Calculated properties

formula, system, functional, remark, result
gas-phase protolysis Co(Me-amd)2 + HCOOH → Co(Me-amd)(HCOO) + HMe-amd, "HMe-amd: N,N'-dimethylacetamidine, Me-amd: N,N'-dimethylacetamidinate", PBE0-D3(BJ)//ωB97X-D3(BJ), the same calculation in ωB97M-V missed its lab check on transition metals' reaction enthalpies, reaction enthalpy ΔHr (298 K) -23.4 kJ/mol
gas-phase reaction VOCl₃ + HI → VOCl₂I + HCl, -, PW6B95-D3(BJ)//ωB97X-D3(BJ), the same calculation in ωB97M-V missed its lab check on transition metals' reaction enthalpies, reaction enthalpy ΔHr (298 K) -1.8 kJ/mol
gas-phase ligand exchange Mo((CH3)3CN)2(N(CH3)2)2 + BH3 → MoH((CH3)3CN)2(N(CH3)2) + BH2N(CH3)2, -, ωB97M-V//ωB97X-D3(BJ), not checked against measurements, "reaction enthalpy ΔHr (298 K) -119.6 kJ/mol; reaction Gibbs free energy (T = 100 °C, p = 1 bar) -124.1 kJ/mol; reaction Gibbs free energy (T = 200 °C, p = 1 bar) -126.2 kJ/mol; reaction Gibbs free energy (T = 300 °C, p = 1 bar) -128.4 kJ/mol; reaction Gibbs free energy (T = 400 °C, p = 1 bar) -130.8 kJ/mol"
reaction SiH₃N(CH₃)₂(g) + Si₂Cl₆(g) → CH₃N(CH₃)SiH₂SiCl₃(g) + SiHCl₃(g), -, PW6B95-D3(BJ)//ωB97X-D3(BJ), not checked against measurements, reaction enthalpy ΔHr (298 K) -12.3 kJ/mol
gas-phase ligand-exchange reaction YCl₃ + AlH(CH₃)₂ → YHCl₂ + Al(CH₃)₂Cl, -, ωB97M-V//ωB97X-D3(BJ), not checked against measurements, "reaction enthalpy ΔHr (298 K) 55.6 kJ/mol; reaction Gibbs free energy (T = 100 °C, p = 1 bar) 50.4 kJ/mol; reaction Gibbs free energy (T = 200 °C, p = 1 bar) 48.6 kJ/mol; reaction Gibbs free energy (T = 300 °C, p = 1 bar) 46.6 kJ/mol; reaction Gibbs free energy (T = 400 °C, p = 1 bar) 44.5 kJ/mol"
gas-phase reaction Si(CH₃)₂(N(CH₃)₂)(NH₂) + NH₃ → Si(CH₃)(N(CH₃)₂)(NH₂)₂ + CH₄, -, PBE0-D3(BJ)//ωB97X-D3(BJ), -, reaction enthalpy ΔHr (298 K) -65.1 kJ/mol
gas-phase reaction ZrHCl₃ + H₂ → ZrH₂Cl₂ + HCl, -, PW6B95-D3(BJ)//ωB97X-D3(BJ), the same calculation in ωB97M-V missed its lab check on transition metals' reaction enthalpies, reaction enthalpy ΔHr (298 K) 203.4 kJ/mol
gas-phase ligand-exchange reaction TaH₂(CH₃O)₃ + SiH₄ → TaH₃(CH₃O)₂ + SiH₃OCH₃, -, PBE0-D3(BJ)//ωB97X-D3(BJ), not checked against measurements, reaction enthalpy ΔHr (298 K) 62.5 kJ/mol
the gas-phase ligand exchange Al(CH3)2Cl + GeH4 → AlH(CH3)Cl + GeH3CH3, -, CCSD(T)//ωB97X-D3(BJ), not checked against measurements, reaction enthalpy ΔHr (298 K) 18.0 kJ/mol
gas-phase ligand-exchange reaction Ir(CH₃)F₅ + Al(CH₃)₃ → Ir(CH₃)₂F₄ + Al(CH₃)₂F, -, PW6B95-D3(BJ)//ωB97X-D3(BJ), not checked against measurements; strong spin-orbit coupling is left out, reaction enthalpy ΔHr (298 K) -298.4 kJ/mol
gas-phase oxidative addition MoHCp(CO)2 + SiH2Cl2 → MoH(SiH2Cl)CpCl(CO)2, -, ωB97M-V//ωB97X-D3(BJ), this method missed its lab check on transition metals' reaction enthalpies, "reaction enthalpy ΔHr (298 K) -109.1 kJ/mol; reaction Gibbs free energy (T = 100 °C, p = 1 bar) -41.1 kJ/mol; reaction Gibbs free energy (T = 200 °C, p = 1 bar) -22.4 kJ/mol; reaction Gibbs free energy (T = 300 °C, p = 1 bar) -3.8 kJ/mol; reaction Gibbs free energy (T = 400 °C, p = 1 bar) 14.6 kJ/mol"
bimolecular gas-phase insertion step SiHCl + InCl₃ → In(SiHCl₂)Cl₂, -, r2SCAN-D4//ωB97X-D3(BJ), -, reaction enthalpy ΔHr (298 K) -232.9 kJ/mol